Calculated properties

Within HSE06 with spin–orbit coupling, electron carriers in BaY$_{2}$Si$_{3}$O$_{10}$ (P2$_{1}$/m) is found to have a (S²σ/τ)_max at T = 300 K of 2.7 ×10¹⁰ W/(m K² s), a (S²σ/τ)_max at T = 600 K of 7.9 ×10¹⁰ W/(m K² s) and a (S²σ/τ)_max at T = 900 K of 13 ×10¹⁰ W/(m K² s).

Within r²SCAN with spin–orbit coupling, hole transport in (NH₄)₂SrFe(CN)₆ (P2₁/c) (remark: The holes are so heavy that they may hop rather than move in bands, which the calculation assumes) is found to have a (S²σ/τ)_max at T = 300 K of 4.5 ×10¹⁰ W/(m K² s), a (S²σ/τ)_max at T = 600 K of 4.6 ×10¹⁰ W/(m K² s) and a (S²σ/τ)_max at T = 900 K of 4.1 ×10¹⁰ W/(m K² s).

Free holes in B2 PbS was studied in HSE06 with spin–orbit coupling, where its (S²σ/τ)_max at T = 300 K equals 35 ×10¹⁰ W/(m K² s), its (S²σ/τ)_max at T = 600 K equals 100 ×10¹⁰ W/(m K² s) and its (S²σ/τ)_max at T = 900 K equals 160 ×10¹⁰ W/(m K² s).

Free holes in AlSiSe (R$\bar{3}$m) was studied in r²SCAN with spin–orbit coupling, where its peak thermoelectric power factor per relaxation time at 300 K for a thermopower magnitude of 100 μV/K or more equals 6.8 ×10¹⁰ W/(m K² s).

Within r²SCAN with spin–orbit coupling, holes in Ga4SnSb2Se (I-42m) (remark: The undoped crystal's own electrons and holes change the coefficient by 10 μV/K or more up to 10¹⁹ per cm³ at 600 K and up to 10¹⁹ at 900 K, and the second set's often at heavier doping and lower temperature too. Those values, of which some even have their sign reversed, hang on the gap, and on giving electrons and holes the same relaxation time. r2SCAN usually makes a gap too narrow. HSE06 gives these bands a gap of 0.59 eV) is found to have a peak thermoelectric power factor per relaxation time at 300 K for a thermopower magnitude of 100 μV/K or more of 5.0 ×10¹⁰ W/(m K² s) and a peak thermoelectric power factor per relaxation time at 600 K for a thermopower magnitude of 100 μV/K or more of 23 ×10¹⁰ W/(m K² s).

Within r²SCAN with spin–orbit coupling, free holes in beta-NaFeO2-type LiGaS$_{2}$ is found to have a peak thermoelectric power factor per relaxation time at 300 K for a thermopower magnitude of 100 μV/K or more of 8.2 ×10¹⁰ W/(m K² s).

Electron carriers in LiBa$_{2}$B$_{5}$O$_{10}$ (P2$_{1}$/m) was studied in HSE06 with spin–orbit coupling, where its (S²σ/τ)_max at T = 300 K equals 3.5 ×10¹⁰ W/(m K² s), its (S²σ/τ)_max at T = 600 K equals 9.7 ×10¹⁰ W/(m K² s) and its (S²σ/τ)_max at T = 900 K equals 17 ×10¹⁰ W/(m K² s).

Within HSE06 with spin–orbit coupling, holes in BeSnP2 (I-42d) is found to have a peak thermoelectric power factor per relaxation time at 300 K for a thermopower magnitude of 100 μV/K or more of 9.5 ×10¹⁰ W/(m K² s).